r²SCAN gives a substitutional C atom neighboring a substitutional Ga atom in elemental silicon-I (charge -1, C3v symmetry, local vibrational mode: the highest of 2, 2-fold degenerate) an isotope shift of the harmonic wavenumber (¹³C in place of ¹²C at the defect's C) of -20.4 cm-1.
r²SCAN predicts that interstitial H neighboring interstitial O in 4H-carborundum (4H polytype, charge +1, Cs symmetry, local vibrational mode: the 6th highest of 7, in a phonon gap) (remark: its lab check passed, but had no case like this) has an isotope shift of the harmonic wavenumber (D in place of the defect's H) of -19.2 cm-1, a harmonic H/D wavenumber ratio (D in place of the defect's H) of 1.027 and an isotope shift of the harmonic wavenumber (¹⁸O in place of ¹⁶O at the defect's O) of -19.4 cm-1.
r²SCAN predicts that Zr substituting for Hf neighboring interstitial H in m-hafnium dioxide (charge -1, C1 symmetry, local vibrational mode: the 2nd highest of 3) has an isotope shift of the harmonic wavenumber (D in place of the defect's H) of -395.4 cm-1 and a harmonic H/D wavenumber ratio (D in place of the defect's H) of 1.394.
r²SCAN predicts that B substituting for Si neighboring B substituting for Si in alpha-quartz silicon dioxide in P3₂21 (charge -1, C1 symmetry, local vibrational mode: the 3rd highest of 3, shared by the defect's B and B, in a phonon gap) (remark: its lab check passed, but had no case like this; may lie within the host's longitudinal optical band) has an isotope shift of the harmonic wavenumber (¹⁰B in place of ¹¹B at both of the defect's B) of 21.5 cm-1.
r²SCAN gives Si substituting for N in wurtzite gallium(III) nitride in P6₃mc (charge 0, Cs but nearly C3v symmetry, local vibrational mode: the 3rd highest of 3, in a phonon gap) (remark: its lab check passed, but had no case like this) an isotope shift of the harmonic wavenumber (³⁰Si in place of ²⁸Si at the defect's Si) of -7.2 cm-1.